Computed values

Calculations on a C atom (in a molecule with no bond to the surface; bonded to H and 2 C; one of 5 alike) of intact adsorbed aniline on amorphous Si3N4 with 4.3 NH2 and 4.3 NH per nm² (coverage 0.86 per nm²) with r2SCAN ΔSCF on r2SCAN+rVV10 geometries (remark: its lab check passed, but had no case like this; one small patch, and a learned potential made the glass; the surface is metastable, as it has a lower form) yield an EB(C 1s) (adsorbate-free surface E_vac = 0, calibrated to one experimental line) of 288.59 eV.